## Th3P4-type Th₃Sb₄(110)/cubic GaAs(110) stack
r2SCAN+rVV10 with HSE06 band edges results
barrier height for holes going from the film to the substrate: 0.252 eV
barrier height for electrons going from the substrate to the film: -0.919 eV